Simulation summary

Calculations on Ac2Pd6Si (Fm-3m) with r²SCAN yield a mass density of 10.47 g/cm³, a cohesive energy of 4.90 eV/atom and a N(EF) of 0.195 per eV per atom.
Calculations on Mn3Al4 (Immm) with r²SCAN yield a mass density of 4.49 g/cm³, an E_hull (compound itself excluded from the hull) of 121 meV/atom, a cohesive energy of 3.62 eV/atom and a N(EF) of 0.53 per eV per atom.